Computed values

NaInS2 [R-3m, #166] was studied in hybrid DFT (HSE06), where its theoretical lowest direct bandgap equals 3.02 eV.

hexagonal perovskite Ba3MgSb2O9 was studied in hybrid DFT (HSE06), where its theoretical lowest direct bandgap equals 4.82 eV.

Ag3P11 [Cm, #8] was studied in hybrid DFT (HSE06), where its theoretical lowest direct bandgap equals 1.86 eV.

Within r2SCAN+U, Ba2MnO4 [I4/mmm, #139] is found to have a theoretical lowest direct bandgap of 0.82 eV.